{"compound": "AlSb", "system": "B-for-Sb substitution, 1E20 defects/cc, defect charge -2, free-carrier scattering off", "method": "r2SCAN + T-matrix and Boltzmann transport", "remark": "this method missed its lab check on dopants that give free carriers; the defect's scattering is probably a little low", "average phonon-defect scattering rate at 0.5 THz due to force-constant changes only [ns⁻¹]": 0.015, "average phonon-defect scattering rate at 1 THz due to force-constant changes only [ns⁻¹]": 0.38, "average phonon-defect scattering rate at 1.5 THz due to force-constant changes only [ns⁻¹]": 4.2, "average phonon-defect scattering rate at 2 THz due to force-constant changes only [ns⁻¹]": 29, "average phonon-defect scattering rate at 3 THz due to force-constant changes only [ns⁻¹]": 68}
{"compound": "interstitial O near the a-SiO2/a-InGaZnO4 interface", "system": "site in a-SiO2 at 1.6 Å from interface no. 2, bound to 2 O in the +2 state and to 2 Si in the -2 state", "method": "HSE06 hybrid DFT", "remark": "one site in one model; the defect moves or rebonds away from this site; not converged with the cell's size; this method missed its lab check; includes rebonding", "mass-weighted distortion ΔQ (0/-2) [amu^½ Å]": 22.2}
{"compound": "Pd on free-standing pristine graphene under +6% biaxial strain (tensile)", "method": "rev-vdW-DF2 on r2SCAN+rVV10 geometries", "remark": "the same calculation in r2SCAN+rVV10 missed its lab check", "binding energy at the global-minimum site with respect to the free atom, positive if bound [eV]": 1.69, "transition-state energy relative to the isolated atom, for passage through the sheet [eV]": 3.97}
{"compound": "an interstitial O2 molecule in amorphous InGaZnO4", "system": "at a site beside a void where it rests at charge 0 as a triplet O2 molecule, with O bonded to In at 2.62 Å, and O bonded to no metal, Fermi level at the conduction band minimum, against O2 gas", "method": "HISS", "remark": "a learned potential made the glass; not checked against measurements, and a related check on crystals missed; without dispersion; one site in one model; includes a lasting rearrangement of the glass", "E_form, charge state -2 [eV]": -1.38}
{"compound": "amorphous In-Ga oxide (In:Ga = 1:5)", "system": "Ga atom (with a share of the trapped electrons; neighbours O at 1.81, 1.88 and 1.89 Å; nearest metal In at 2.58 Å; 2.74 Å from the defect) at interstitial H (charge -1; as a hydroxyl; nearest metals Ga at 2.6 Å, Ga at 2.6 Å, Ga at 2.7 Å, Ga at 2.8 Å and Ga at 2.8 Å)", "method": "LAK on r2SCAN geometries", "remark": "such values missed their lab check; a learned potential made the glass; metals trap two of the electrons, and in HSE06 such forms are almost never as stable as charge +1; includes a lasting rearrangement of the glass", "⁷¹Ga NMR quadrupolar coupling parameter C_Q [MHz]": -21.6, "quadrupolar asymmetry parameter η_Q": 0.72}
{"compound": "hydroxylated (-111) surface of monoclinic ZrO2, with 4.5 bridging OH groups per nm²", "system": "reaction [C4H10O3P]H* + MoO2Cl2 → [C4H10O3P]MoOCl2(OH)* at a full inhibitor layer of butylphosphonic acid (bound by BuPO3H2 + OH* → PC4H10O3* + H2O; 4.5 per nm²), less one molecule per cell,, 1.33 nm² supercell", "method": "r2SCAN+rVV10", "remark": "not checked against measurements; an unconfirmed saddle; the reference layer relaxed to a lower form", "ΔE‡ relative to the separated reactants [eV]": 0.69, "activation energy from the adsorbed state [eV]": 1.71}
{"compound": "α-quartz SiO2", "system": "C at an interstitial site, net spin moment: 0 μB for charge +2, 1 μB for charge +1", "method": "r2SCAN meta-GGA", "remark": "the same atoms are lower as another defect; a lower electronic state was found; one charge is never the lowest (negative U); such values missed their lab check", "Franck–Condon shift d_FC in charge state +2, from the geometry of charge state +1 [eV]": 3.27, "Franck–Condon shift d_FC in charge state +1, from the geometry of charge state +2 [eV]": 2.38}
{"compound": "beta-Si3N4", "system": "H at an interstitial site next to a N vacancy, charge -3, spin 1/2, on the N site with 3 Si at a mean 1.74 Å, about Cs symmetry, nucleus: Si with 1 H at 1.57 Å, 3 N at 1.96 to 2.06 Å and 2 Si at 2.38 Å, with the most spin", "method": "HSE06 hybrid DFT", "net spin within the atom's Voronoi cell [electrons]": 0.198, "s contribution to the site's PAW-sphere spin magnetisation [electrons]": 0.086, "p-orbital spin population in the atom's PAW sphere [electrons]": 0.034, "integrated d spin density inside the atomic PAW sphere [electrons]": 0.006}
{"compound": "the gas-phase dissociation SiMe(NC4H8)⁻ → SiMe⁻ + NC4H8", "system": "ligand: pyrrolidino", "method": "ωB97M-V//ωB97X-D3(BJ)", "remark": "not checked against measurements; more diffuse functions might bind the anion more; the ion is at best metastable", "dissociation energy at 0 K [eV]": 3.10}
{"compound": "monoclinic As2Se3", "system": "Mg at an interstitial site", "method": "DD-RSH-CAM", "remark": "a further charge may be stable; a lower state may be missing; this method missed its lab check", "most positive thermodynamically stable charge state [e]": 2, "lowest stable net charge [e]": 0.00}
{"compound": "H2O* → OH* + H* on Mo(110) precovered with 15.2 O/nm²", "system": "surface cell area 1.12 nm²", "method": "harmonic transition-state theory on RPBE//rev-vdW-DF2", "remark": "the barrier may be too high, as the path starts above the reactants' lowest state; the surface itself rearranges; the layer rearranges into a higher form than its reference, and a lower one may exist", "common logarithm of the reaction probability per surface collision from the gas phase at 300 °C, layer blocking not included": -34.3}
{"compound": "polar orthorhombic (Pca21) HfO2 with Y on 12.5% of the cation sites and compensating vacancies on 3.12% of the O sites", "system": "stress-free, one quasi-random Hf28Y4O62 cell, uniform polarization reversal with the polar and spacer layers swapping roles", "method": "r2SCAN+rVV10", "remark": "this method missed its lab check; real films switch at far lower fields", "intrinsic coercive field from the maximum slope of the switching path, forward [MV/cm]": 9.5, "E_c (intrinsic, max. path slope, backward) [MV/cm]": 3.5}
{"compound": "the gas-phase reaction InCl2(SH) → InCl2 + SH", "method": "a collision-limit estimate on CCSD(T)//PBE0-D3(BJ)", "remark": "not checked against measurements", "log10 of an upper bound on the high-pressure rate constant in s⁻¹ at 200 °C": -14.5, "log10 of an upper bound on the high-pressure rate constant in s⁻¹ at 300 °C": -8.9, "log10 of an upper bound on the high-pressure rate constant in s⁻¹ at 400 °C": -5.0}
{"compound": "interstitial Ru in amorphous Ta40W35Si25", "system": "largest-void insertion with ionic relaxation, mean of the per-site values", "method": "r2SCAN meta-GGA", "remark": "a learned potential made the glass", "QTAIM charge of Ru at the saddle point of the hop with the smallest migration barrier [e]": -1.23, "V_B(Ru) at the TS of the lowest-E_a hop [Å3]": 17.9, "magnetic moment of Ru at the easiest hop's saddle [Bohr magnetons]": 0.0, "shortest interatomic distance to Ru at the saddle point of the minimum-barrier jump [angstrom]": 2.35}
{"compound": "baddeleyite-type HfO2", "system": "O vacancy, O site surrounded by 3 Hf atoms averaging 2.08 Å away, m_tot(q = +2) = 0 μB, m_tot(q = +1) = 1 μB", "method": "DD-r2SCAN", "remark": "from an extrapolated curve; such barriers missed their lab check, and real ones can be far lower", "classical electron trapping barrier from configuration-coordinate potential energy curves, defect charge +2 before capture [eV]": 0.35}
{"compound": "Si", "space_group": "Fd-3m", "system": "Ni on Si's site at the 90° Shockley partial, Burgers vector 1/6⟨112⟩, line along ⟨110⟩, glide plane (111), core structure: glide set, with the double-period reconstruction, one defect per 15.4 Å of line", "method": "HSE06 on r2SCAN geometries", "remark": "not checked against measurements", "equilibrium charge state q at the dislocation core for E_F = E_VBM + E_g/2 [e]": 0.00, "thermodynamically stable defect charge state in bulk, midgap Fermi level [e]": -1, "ε(0/-1) − E_VBM,bulk at the core [eV]": 0.66, "ε(-1/-2) − E_VBM,bulk at the core [eV]": 0.88, "charge transition level ε(+1/0) in the bulk, relative to the VBM [eV]": 0.12, "charge transition level ε(0/-1) in the bulk, relative to the VBM [eV]": 0.57}
{"compound": "Ru(0001), with a quarter layer of O in hcp hollows (2×2)", "system": "Cl atom (in Cl3Hf; bonded to Hf) of the adsorbed product of the step HfCl4 → HfCl3* + Cl*, coverage 0.99 per nm²", "method": "r2SCAN ΔSCF on r2SCAN+rVV10 geometries", "remark": "its lab check passed, but had no case like this; the product may have lower forms", "Cl 2p3/2 core-electron binding energy (CEBE) from E_F on a scale anchored to one measured line [eV]": 198.08}
{"compound": "isolated neutral He–Zn atom pair", "system": "minimum-energy electronic state among those found", "method": "scalar-relativistic r2SCAN", "highest occupied molecular orbital energy at a separation of 1.2 Å [eV]": -4.55, "highest occupied molecular orbital energy at a separation of 1.3 Å [eV]": -4.71, "highest occupied molecular orbital energy at a separation of 1.4 Å [eV]": -4.87, "highest occupied molecular orbital energy at a separation of 1.5 Å [eV]": -5.03, "highest occupied molecular orbital energy at a separation of 1.6 Å [eV]": -5.19, "highest occupied molecular orbital energy at a separation of 1.8 Å [eV]": -5.47}
{"compound": "Bi-doped Si (Fd-3m, 7.7×10²⁰ cm⁻³, 1.56 at.% substitutional Bi)", "system": "periodic dopants in charge state q = 0, undoped lattice parameters from r2SCAN, w/o SOC", "method": "HSE06 on r2SCAN geometries", "remark": "this method missed its lab check", "ε_F − ε_v [eV]": 1.286, "optical effective mass of electrons m*_opt [mₑ]": 0.349, "intraband plasma frequency [eV]": 1.75}
{"compound": "As substituting for one Ir atom at a depth of 0.6 Å in Si-terminated IrSi(011)", "system": "c > a > b cell setting, As does not stay on the site when relaxed", "method": "RPBE on rescaled rev-vdW-DF2 geometries", "remark": "the same calculation in rev-vdW-DF2 missed its lab check on pure metals", "substitution energy of As for Ir (As referenced to gas-phase AsH3 minus 3/2 H2, Ir to solid Ir) [eV]": 0.40}
{"compound": "single Cu adatom on the Ta(110) surface alloy with 25 at.% Sb in the outermost layer", "method": "transition-state theory on PBEsol with r2SCAN+rVV10's prefactor", "remark": "not checked against measurements; probably depends on the cell's size; the added element's arrangement is assumed", "surface-diffusion hop rate per path, lowest-barrier direction, 25 °C [s⁻¹]": 12, "surface-diffusion hop rate per path, lowest-barrier direction, 100 °C [s⁻¹]": 2200, "surface-diffusion hop rate per path, lowest-barrier direction, 250 °C [s⁻¹]": 820000, "surface-diffusion hop rate per path, lowest-barrier direction, 400 °C [s⁻¹]": 2.2e+07}
{"compound": "gaseous YH(vinyl)2", "system": "name: hydridodivinylyttrium", "method": "ωB97M-V without VV10//ωB97X-D3(BJ)", "remark": "not checked against measurements", "electronic contribution to the mean static polarizability [Å3]": 13.6}
{"compound": "MoF6/hydroxylated α-Al2O3(0001), bridging OH density 15.3 nm⁻²", "system": "intact molecule, surface coverage 0.73 nm^-2", "method": "r2SCAN+rVV10", "remark": "a bond of the surface opens", "deformation energy of the substrate [eV]": 1.78, "deformation energy of the adsorbate [eV]": 2.89, "adsorbate-surface interaction energy E_int at the adsorbed geometry [eV]": -5.53, "nonlocal dispersion contribution to the adsorption energy [eV]": -0.40}
{"compound": "bond scission of adsorbed Al(C2H5)2(CH3) that gives Al(C2H5)2* and CH3* on the Al-terminated (110) surface of Al3Ti", "method": "optB88-vdW//rev-vdW-DF2", "remark": "the same calculation in rev-vdW-DF2 missed its lab check", "reaction barrier measured from the adsorbed reactant [eV]": 0.01, "apparent activation energy relative to the gas-phase reactant [eV]": -1.04}
{"compound": "amorphous In-Ga oxide (In:Ga = 1:1)", "system": "Ga atom (neighbours O at 1.85, 1.91, 1.93, 1.95 and 1.96 Å; nearest metal Ga at 2.94 Å; 2.54 Å from the defect) at interstitial H (charge +1; as a hydroxyl; nearest metals Ga at 2.5 Å, Ga at 2.6 Å, In at 2.7 Å, In at 3.0 Å and In at 3.0 Å)", "method": "r2SCAN ΔSCF", "remark": "not checked against measurements; a learned potential made the glass; without the cell's charged background, about 0.2 eV higher per unit of positive charge", "Ga 2p binding energy relative to the average for gallium in the defect-free film [eV]": -0.19}
{"compound": "rutile TiO2", "system": "Zn-for-Ti substitution, charge state 0", "method": "r2SCAN meta-GGA", "remark": "such values missed their lab check", "initial-state O 1s BE shift vs. pristine bulk (2-atom average, 2.0 Å from defect center, 3rd highest value of 3 site types there) [eV]": -0.14, "initial-state O 1s BE shift vs. pristine bulk (2-atom average, 2.0 Å from defect center, 2nd highest value of 3 site types there) [eV]": -0.02, "initial-state O 1s BE shift vs. pristine bulk (one atom at 2.0 Å from the defect center, highest-valued of 3 distinct environments there) [eV]": 0.05, "O 1s XPS binding energy shift from the pristine host (initial-state approximation, one atom 2.9 Å away from the defect center) [eV]": 1.97, "initial-state O 1s core-level binding-energy shift relative to the perfect crystal (single atom 3.3 Å from the defect center, lower value of the 2 inequivalent sites at that distance) [eV]": 0.00, "initial-state chemical shift of the oxygen 1s binding energy, referenced to the perfect lattice, for the atom with the higher value of 2 distinct kinds lying 3.3 Å from the centre of the defect [eV]": 0.09}
{"compound": "TiN(100)-supported Al_5 cluster (bare support)", "system": "lowest in energy among the heaped or upright isomers", "method": "r2SCAN+rVV10", "shortest intracluster Al–Al distance [angstrom]": 2.65, "shortest bond length to surface N [angstrom]": 1.95, "cluster charge by Bader (QTAIM) partitioning [e]": 1.57, "cluster-projected net spin moment, Hirshfeld scheme [Bohr magnetons]": 0.0, "metal–support adhesion energy of the whole cluster, with the free cluster held in its adsorbed shape (positive if bound) [eV]": 7.91}
{"compound": "the gas-phase dissociation LaO(OH) → LaO + OH", "method": "B2GP-PLYP-D3(BJ)//ωB97X-D3(BJ)", "remark": "not checked against measurements", "bond cleavage energy at 0 K [eV]": 4.67}
{"compound": "CH2CH(ads) → CH2(ads) + CH(ads) on δ-Ni2Si(100) with Ni termination, axes b < a < c", "method": "harmonic transition-state theory on r2SCAN+rVV10//rev-vdW-DF2", "remark": "the same calculation in rev-vdW-DF2 missed its lab check on barriers", "base-10 logarithm of the forward reaction rate constant in s⁻¹ at 200 °C": 0.3, "base-10 logarithm of the forward reaction rate constant in s⁻¹ at 300 °C": 2.5, "base-10 logarithm of the forward reaction rate constant in s⁻¹ at 400 °C": 4.1, "log10 of the site-normalized backward rate constant in s⁻¹ at unit coverages, 300 °C": 8.6}
{"compound": "dissociative electron attachment to gas-phase InCl3(OH2) yielding Cl⁻ and InCl2(OH2)", "method": "ωB97M-V//ωB97X-D3(BJ)", "remark": "not checked against measurements", "0 K thermochemical limit for the reaction [eV]": 0.28}
{"compound": "a-SiCN:H (39 at.% H, Si36N22C28H54)", "system": "reaction Si-CH3 + HBr → Si-Br + CH4 of one molecule with one Si-CH3 bond, mean value for 3 representative bonds", "method": "rev-vdW-DF2 on r2SCAN+rVV10 geometries", "remark": "the same calculation in r2SCAN+rVV10 missed its lab check on reaction energies; the glass is a bond-switching model", "E(reacted glass) + E(gas-phase by-product) − E(pristine glass) − E(gas-phase reactant) [eV]": -1.19}
{"compound": "H2O adsorbed on bare WC(0001), ending in W", "system": "coverage 1.14 per nm², intact", "method": "vdW-DF2", "remark": "the same calculation in r2SCAN+rVV10 missed its lab check", "adsorption energy E_ads (negative = exothermic) [eV]": -0.57}